GGA-PBE predicts that BiFePb2O6 (space group P4/mmm, No. 123) (cell parameters taken from Pb2FeNbO6) has a net spin moment of 0.38 Bohr magnetons per atom. r2SCAN+rVV10 predicts that PbGeS2 (space group Pmc21, No. 26) (under uniaxial strain of -1.5% in the [100] direction) has a directionally averaged hole effective mass (harmonic mean) of 3.200 m_0.